Computed values

crystal & space group & theory & average DOS within approximately ±0.2 eV of the Fermi level [states/eV per atom] & GH [GPa] & E_VRH [GPa] & c11 [GPa] & c12 [GPa] & c13 [GPa] \\
\hline
LaAuAs & P63/mmc & DFT-PBEsol & 0.873 & 41.73 & 108.9 & 170.8 & 80.34 & 65.68 \\